First-principles data

Q: What does r2SCAN meta-GGA give for a substitutional phosphorus impurity at the tin site (P(Sn)) (next to 2 Ge and 2 Sn) in ordered Sn0.5Ge0.25Si0.25 (I212121) (1 in 16) (remark: doubtful)?
A: The substitution energy is 0.50 eV.

Task: estimate the rVV10 result for HfVS2Se2 (C2/m).
Answer: theoretical band gap 0.00 eV

Q: What does DFT (PBEsol) give for the (11-20) facet of mitrofanovite Pt3Te4 (4.0 Å film)?
A: The work function is 4.69 eV.

Q: What does r2SCAN meta-GGA give for a substitutional silver impurity at the gold site (Ag(Au)) (site 4 of 4) in Ca3Au8Si3 (P-1) (1 in 16) (remark: doubtful: it includes the strain energy of another functional's geometry)?
A: The substitution energy is 0.23 eV.

Task: estimate the r2SCAN meta-GGA result for Mn substituting for Fe in La2FeIr3P4 (P-4m2) (1 in 4) (remark: doubtful: the cell isn't fully relaxed).
Answer: density of states within about 0.4 eV of the Fermi level 0.467 states/eV per atom, spin polarisation near the Fermi level -9.41 %, net spin moment of the cell 12.46 μB and largest spin moment on one atom 3.739 μB

Task: estimate the HSE06 hybrid DFT result for the (010) surface of Ga2Ge2O7 (P21/c) (14.6 Å film).
Answer: ionization energy 8.90 eV

Q: What does r2SCAN meta-GGA give for the neutral rhodium vacancy (V(Rh)) in Rh4ZnGe2 (P4/mmm) (28-atom cell, from the pure elements)?
A: The formation energy is 1.40 eV.

Q: What does r2SCAN meta-GGA give for the neutral gallium vacancy (V(Ga)) in In2GaN3 (P31m) (36-atom cell) (remark: doubtful: two programs disagree under PBEsol)?
A: The net spin moment of the cell is 3.001 μB and the largest spin moment on one atom is 0.550 μB.